Computed values

Task: estimate the r2SCAN+rVV10 result for PdRhTe2 in P-3m1.
Answer: volume 21 Å³/atom

Q: What does r2SCAN+rVV10 give for barium titanium niobium sulfide (Ba2TiNbS6) in P-6m2?
A: The magnetic moment is 0.0 μB/atom.

Task: estimate the r2SCAN+U result for lithium manganese gallium fluoride (LiMnGaF7) in P-1.
Answer: density 4.03 g/cm³ and energy above competing phases 23 meV/atom

Task: estimate the PBE force theorem, Monte Carlo result for cobalt palladium nitride (Co3PdN) in Pm-3m (transition: Curie).
Answer: Curie temperature by the force theorem 775 K

Task: estimate the DFT (r2SCAN) result for lead copper fluoride (PbCuF6) in P-1.
Answer: density 5.79 g/cm³, energy above competing phases -21 meV/atom and cohesive energy 3.49 eV/atom

When SrTiO3 (cubic perovskite) is measured, the smallest direct gap is 3.75 eV (Γ-Γ).
Q: What does DFT (r2SCAN) give for SrTiO3 (strontium titanium oxide) in R3m?
A: The computed least direct gap is 2.84 eV.

Q: What does DFT (r2SCAN) give for Li3Ni4SnO8 in C2/m?
A: The largest atomic moment is 1.60 μB, the magnetisation is 0.24 T, the size of the spin polarisation at Fermi level is 100 % and the lead of parallel spins over the best other order is -83 meV per magnetic atom.

Task: estimate the DFT (r2SCAN) result for K2FeIO6 in R-3m.
Answer: formation energy -1.2 eV/atom

Task: estimate the DFT (r2SCAN) result for ScCrFeSi2 in Pbcm.
Answer: density 5.11 g/cm³, energy above competing phases 7 meV/atom and cohesive energy 4.81 eV/atom

Q: What does DFT (r2SCAN) give for rubidium lutetium sulfide (RbLuS2) in R-3m?
A: The shear modulus is 32 GPa and the Young's modulus is 78 GPa.

Q: What does DFT (r2SCAN) give for SrRh2Cu3 intermetallic in Cmmm?
A: The magnetic moment is 0.0 μB/atom.

Task: estimate the r2SCAN+rVV10 result for AgBiOI2 in P4/nmm.
Answer: formation energy -0.7 eV/atom